Compound	Space group	System	Functional	Remark	Result
Ba2SeH2	I4/mmm	+1.6% uniaxial strain along [100]	WC	doubtful	hole eff. mass (directional harmonic avg.) 2.034 m0
FeCo6Pt7	C2/m	+3% biaxial strain in the (001) plane, other dimensions held	PET-OMat-S (machine-learned potential)	-	E(ε) − E(0) 30.80 meV/atom; mean biaxial stress (tension positive) 11.66 GPa
Au5Zn4Ge	P4/mmm	-	DFT-PBEsol	without LO-TO splitting	highest phonon wavenumber at q = 0 (without LO–TO splitting) 165 1/cm
Ag2SnSSe2	Cmc21	+2.25% shear strain between [010] and [100]	DFT-r2SCAN	-	E(ε) − E(0) 0.466 meV/atom; τ 0.248 GPa